| compound | system | functional | Ge-Ga internuclear distance across the new bond in the optimized product structure [Å] | H-Sb internuclear distance across the new bond in the optimized product structure [Å] |
|---|---|---|---|---|
| clean GaSb (110) | reaction GeH4(g) → GeH3* + H* (dissociative adsorption; GeH3 goes to the Ga atom and H to the Sb atom) at two bonded surface atoms (bare Ga and bare Sb), 1.58 nm² cell | r2SCAN+rVV10 | 2.43 | 1.78 |